Computed values

We ran DD-r2SCAN on a B–Pt defect pair (B_Si–Pt_Si) in diamond cubic elemental silicon [Fd-3m] (M_tot = 0 μ_B at q = +1, M_tot = 1 μ_B at q = 0) (remark: such values missed their lab check) and found that its E_em^vert (e⁻ capture, initial q = +1) is 0.80 eV, its vertical optical transition energy for electron ionization at q = 0 is 0.95 eV, its vertical optical emission energy, defect to valence band, charge 0 before capture is 0.20 eV and its Franck-Condon photoionization energy for hole release from charge +1 is 0.35 eV.